Q: What does MS1 give for rhombohedral AuSbO2 (R-3m) ((0001)-plane biaxial strain: -3%, cell clamped out of plane)?
A: The energy relative to the unstrained cell is 21.93 meV/atom and the mean in-plane stress, positive in tension is -6.794 GPa.

Q: What does PET-OMat-S (machine-learned potential) give for lonsdaleite Si (+0.75% [0001]/[1-100] shear strain)?
A: The energy relative to the unstrained cell is 0.192 meV/atom and the shear stress is 0.406 GPa.

Task: estimate the PET-OMat-S (machine-learned potential) result for monoclinic Zr4PSe5 (C2/m) (+1.6% (001) biaxial strain).
Answer: energy relative to the unstrained cell 4.490 meV/atom and mean in-plane stress, positive in tension 1.866 GPa

Q: What does rVV10 give for triclinic C12H16Cl2AuN4O2 (P-1) (-1.6% (001) biaxial strain)?
A: The energy relative to the unstrained cell is 0.365 meV/atom and the mean in-plane stress, positive in tension is -0.386 GPa.

Q: What does PET-OMAD-S (machine-learned potential) give for α-NbPd3 (+1.5% (110) biaxial strain)?
A: The energy relative to the unstrained cell is 7.228 meV/atom and the mean in-plane stress, positive in tension is 5.076 GPa.

Q: What does r2SCAN-L give for tetragonal Zr3Ru2Pt (P4/mmm) (+1% (001) biaxial strain) (remark: doubtful)?
A: The energy relative to the unstrained cell is 2.754 meV/atom.

Q: What does PET-OMAD-S (machine-learned potential) give for orthorhombic Co2C (Pnnm) ([100] axis strained uniaxially by -2.25%)?
A: The energy relative to the unstrained cell is 2.619 meV/atom and the uniaxial stress, positive in tension is -4.213 GPa.

Q: What does r2SCAN meta-GGA give for MgHgS2 (Cm) (+2% biaxial strain in the (001) plane, other dimensions held)?
A: The energy relative to the unstrained cell is 7.510 meV/atom and the mean in-plane stress, positive in tension is 2.439 GPa.

Q: What does DFT (PBEsol) give for cubic UNi5 (F-43m) (+3% (111) biaxial strain)?
A: The energy relative to the unstrained cell is 22.68 meV/atom and the mean in-plane stress, positive in tension is 9.379 GPa.

Q: What does r2SCAN meta-GGA give for Mg2HfBiO6 (R3) (+2.4% biaxial strain in the (0001) plane, other dimensions held) (remark: doubtful)?
A: The energy relative to the unstrained cell is 14.63 meV/atom.

Q: What does BEEF-vdW give for monoclinic RuO4 (C2/c) (-1% (001) biaxial strain)?
A: The energy relative to the unstrained cell is 0.461 meV/atom and the mean in-plane stress, positive in tension is -0.220 GPa.

Task: estimate the MACE-MPA-0 (machine-learned potential) result for trigonal VTi2Si3C6 (P3m1) ([11-20] axis strained uniaxially by -2%).
Answer: energy relative to the unstrained cell 3.252 meV/atom and uniaxial stress, positive in tension -4.543 GPa

Q: What does PET-OMat-S (machine-learned potential) give for monoclinic Zr4HfTaMo2C8 (C2/m) (+1% (001) biaxial strain)?
A: The energy relative to the unstrained cell is 3.592 meV/atom and the mean in-plane stress, positive in tension is 4.845 GPa.

Q: What does BEEF-vdW give for cubic Zr3InN (Pm-3m) ([001] axis strained uniaxially by -2%) (remark: doubtful)?
A: The energy relative to the unstrained cell is -1.675 meV/atom.

Task: estimate the r2SCAN meta-GGA result for tetragonal V4Co5Sb5 (I-4) (+1% (100) biaxial strain).
Answer: energy relative to the unstrained cell 2.797 meV/atom and mean in-plane stress, positive in tension 2.672 GPa

Q: What does EAM (force field) give for Ta7Pt6 (R-3m) (-1.5% uniaxial strain along [11-20])?
A: The energy relative to the unstrained cell is 1.730 meV/atom and the uniaxial stress, positive in tension is -2.108 GPa.

Q: What does CHGNet 0.3.0 (machine-learned potential) give for monoclinic Ba2LaIrO6 (C2/m) (+1% (001) biaxial strain)?
A: The energy relative to the unstrained cell is 0.356 meV/atom and the mean in-plane stress, positive in tension is 0.596 GPa.

Q: What does DFT (PBEsol) give for perovskite KZnF3 (+2.4% (110) biaxial strain)?
A: The energy relative to the unstrained cell is 5.360 meV/atom and the mean in-plane stress, positive in tension is 2.952 GPa.

Task: estimate the PET-OMat-S (machine-learned potential) result for tetragonal Ru2Co11NiZn2 (I4/mmm) (+2% (001) biaxial strain).
Answer: energy relative to the unstrained cell 4.952 meV/atom and mean in-plane stress, positive in tension 3.065 GPa

Task: estimate the r2SCAN+D3(BJ) result for Sc2Si4O11 (P-1) (+1.6% uniaxial strain along [100], other dimensions held).
Answer: energy relative to the unstrained cell 2.034 meV/atom and uniaxial stress, positive in tension 3.272 GPa

Q: What does DFT (PBEsol) give for orthorhombic Ag2SiTe3 (Imm2) ([100] axis strained uniaxially by +0.75%)?
A: The energy relative to the unstrained cell is 0.185 meV/atom and the uniaxial stress, positive in tension is 0.282 GPa.

Task: estimate the MACE-MPA-0 (machine-learned potential) result for cubic BaFeO3 (Pm-3m) (+2.4% uniaxial strain along [001], other dimensions held).
Answer: energy relative to the unstrained cell 4.204 meV/atom and uniaxial stress, positive in tension 4.105 GPa

Task: estimate the PET-MAD-S 1.6 (machine-learned potential) result for rhombohedral W4Mo3 (R-3m) ((0001)-plane biaxial strain: +2.4%, cell clamped out of plane).
Answer: energy relative to the unstrained cell 27.89 meV/atom and mean in-plane stress, positive in tension 11.21 GPa

Task: estimate the PET-OMAD-S (machine-learned potential) result for orthorhombic WNi2Si3 (Pmc21) (-0.75% (100) biaxial strain).
Answer: energy relative to the unstrained cell 1.045 meV/atom and mean in-plane stress, positive in tension -1.703 GPa

Task: estimate the SevenNet-l3i5+D3(BJ) (machine-learned potential) result for rhombohedral CdHg3S4 (R3m) ([11-20] axis strained uniaxially by +1.2%).
Answer: energy relative to the unstrained cell 0.406 meV/atom and uniaxial stress, positive in tension 0.415 GPa

Task: estimate the r2SCAN meta-GGA result for hexagonal Cs4K2SbP (P-6m2) ([0001] axis strained uniaxially by -1%).
Answer: energy relative to the unstrained cell 0.344 meV/atom and uniaxial stress, positive in tension -0.208 GPa

Q: What does optB88-vdW give for rhombohedral InF3 (R-3c) ((0001)-plane biaxial strain: +1.5%, cell clamped out of plane)?
A: The energy relative to the unstrained cell is 0.328 meV/atom and the mean in-plane stress, positive in tension is 0.637 GPa.

Q: What does MACE-MPA-0 (machine-learned potential) give for monoclinic BaCuBiS3 (P21/m) ([010] axis strained uniaxially by +0.75%)?
A: The energy relative to the unstrained cell is 0.318 meV/atom and the uniaxial stress, positive in tension is 0.520 GPa.

Q: What does PET-MAD-S 1.6 (machine-learned potential) give for rhombohedral Zn3Ga2Se6 (R3) (+2% (10-10) biaxial strain)?
A: The energy relative to the unstrained cell is 5.422 meV/atom and the mean in-plane stress, positive in tension is 1.794 GPa.

Q: What does r2SCAN meta-GGA give for triclinic Mg4TiSnO8 (P-1) (-0.5% (001) biaxial strain)?
A: The energy relative to the unstrained cell is 0.628 meV/atom and the mean in-plane stress, positive in tension is -1.402 GPa.

Task: estimate the MACE-MPA-0 (machine-learned potential) result for hexagonal NbCo2 (P63/mmc) ([0001] axis strained uniaxially by -0.5%).
Answer: energy relative to the unstrained cell 0.164 meV/atom and uniaxial stress, positive in tension -0.834 GPa

Q: What does SevenNet-l3i5 (machine-learned potential) give for trigonal Hg3Mg5S7Se (P3m1) (+1% (0001) biaxial strain)?
A: The energy relative to the unstrained cell is 1.359 meV/atom and the mean in-plane stress, positive in tension is 0.863 GPa.